First-principles data

We ran r²SCAN+D3(BJ)-ATM on the (11-20) surface of SrAuBi (P-6m2) (14.3 Å film) and found that its mean density of states in a window of roughly ±0.2 eV centred on EF is 0.286 states/eV per atom. When tetragonal Ca-Ag-In compound CaAg3In (No. 107) is calculated with DFT (PBEsol), the mean density of states in a window of roughly ±0.2 eV centred on EF is 0.420 states/eV per atom, the C11 is 55.23 GPa, the C12 is 65.72 GPa, the C13 is 61.95 GPa, the C33 is 105.0 GPa and the C44 is 25.49 GPa. We ran r2SCAN meta-GGA on the (100) surface plane of monoclinic Zr6B2CS3 (No. 12) (22.5 Å film) and found that its mean density of states in a window of roughly ±0.2 eV centred on EF is 0.308 states/eV per atom. We ran r2SCAN meta-GGA on the (110) surface of VWFe2 (P4/mmm) (3.9 Å film) (remark: doubtful) and found that its mean density of states in a window of roughly ±0.2 eV centred on EF is 1.070 states/eV per atom, its spin polarization ratio near the Fermi energy is -39.40 % and its max. atomic spin moment ms is 2.145 Bohr magnetons. When the (100) surface of Ca2Cu2Ga (Immm) (6.3 Å film) is calculated with DFT (PBEsol) (remark: doubtful), the mean density of states in a window of roughly ±0.2 eV centred on EF is 0.610 states/eV per atom. We ran optPBE-vdW on a slab cut parallel to the (100) plane of SrMnSi (strontium manganese silicide) (about 10 Å thick (on the ordered crystal's own axes), with La for the outermost Sr) (remark: doubtful) and found that its mean density of states in a window of roughly ±0.2 eV centred on EF is 0.779 states/eV per atom, its spin polarization ratio near the Fermi energy is -12.56 % and its max. atomic spin moment ms is 1.946 Bohr magnetons. When the (010) surface plane of monoclinic La4Bi2AsN2 (No. 12) (4.2 Å film) is calculated with HSE06 hybrid DFT, the mean density of states in a window of roughly ±0.2 eV centred on EF is 0.477 states/eV per atom. We ran DFT-LDA on the (101) surface plane of tetragonal Co-In compound CoIn2 (No. 140) (10.5 Å film) (remark: doubtful) and found that its mean density of states in a window of roughly ±0.2 eV centred on EF is 0.704 states/eV per atom.